Simulation summary

| crystal | space group | functional | result | experiment |
|---|---|---|---|---|
| CuWO₃F₂ | No. 9 | r2SCAN meta-GGA | mass per unit volume 6.23 g cm⁻³; decomposition energy (negative if stable) 29 meV/atom; cohesive energy (E_coh) 5.26 eV/atom | - |
| Ba₂LaTaO₆ | No. 148 | r2SCAN meta-GGA | mass per unit volume 7.08 g cm⁻³; decomposition energy (negative if stable) -31 meV/atom; cohesive energy (E_coh) 6.68 eV/atom | - |
| inverse spinel Co2SnO4 | Imma | r2SCAN meta-GGA | mass per unit volume 6.19 g cm⁻³; decomposition energy (negative if stable) 61 meV/atom; cohesive energy (E_coh) 4.86 eV/atom | Co2SnO4 (phase not stated): density 6.3 g/cm³ (cubic) |
| Sc₃Cu₂Be₁₃ | No. 191 | DFT (PBE) | mass per unit volume 3.20 g cm⁻³; decomposition energy (negative if stable) 11 meV/atom; cohesive energy (E_coh) 3.96 eV/atom; density of states at the Fermi energy 0.36 per eV per atom | - |
| Rb₂Fe₅O₉ | No. 164 | r2SCAN meta-GGA | mass per unit volume 4.61 g cm⁻³; decomposition energy (negative if stable) 27 meV/atom; cohesive energy (E_coh) 4.83 eV/atom; density of states at the Fermi energy 0.22 per eV per atom | - |
| CsRhF₆ | No. 148 | r2SCAN meta-GGA | mass per unit volume 4.17 g cm⁻³; decomposition energy (negative if stable) -72 meV/atom; cohesive energy (E_coh) 3.51 eV/atom | - |
| Cs₂Mn₂O(AsO₄)₂ | No. 166 | r2SCAN+U | mass per unit volume 4.34 g cm⁻³ | - |
| GdNi4Cd | F-43m | r2SCAN meta-GGA | mass per unit volume 9.79 g cm⁻³; decomposition energy (negative if stable) -28 meV/atom; cohesive energy (E_coh) 4.24 eV/atom; density of states at the Fermi energy 0.45 per eV per atom | - |
| B₃C₂N₃ | No. 160 | DFT (PBE) | mass per unit volume 3.45 g cm⁻³; decomposition energy (negative if stable) 193 meV/atom; cohesive energy (E_coh) 7.04 eV/atom | - |
| CaNi₄Cu | No. 187 | DFT (PBEsol) | mass per unit volume 7.02 g cm⁻³; density of states at the Fermi energy 0.84 per eV per atom | - |
| NiFeOF₃ | No. 2 | r2SCAN+rVV10 | mass per unit volume 4.83 g cm⁻³; cohesive energy (E_coh) 4.71 eV/atom | - |
| Cs2AgBiCl6 | P-3m1 | r2SCAN+rVV10 | mass per unit volume 4.32 g cm⁻³; decomposition energy (negative if stable) 25 meV/atom; cohesive energy (E_coh) 3.14 eV/atom | - |